First-principles data

The yttrium–tantalum complex (Y_Hf–Ta_Hf) in o-hafnia (No. 29) (charge -1, spin 1/2, about C1 symmetry, nucleus: Hf with 7 O at 1.99 to 2.25 Å, 3.93 Å from the atom with the most spin) was studied in r2SCAN on HSE06 geometries (remark: hardly checked against measurements for such a metal; the electron may be partly the host's own; the isotropic part lacks core polarization), where its A_iso(¹⁷⁷Hf) equals 7.89 MHz and its dipolar ¹⁷⁷Hf hyperfine coupling constant T (A∥ = a_iso + 2T) equals 0.48 MHz.